Calculated properties

r2SCAN meta-GGA run on YPt2GaAl (I-4m2, #119) finished: hyperbolic bandwidth = 0.00 eV, interband ε2 averaged over 800–2500 nm = 37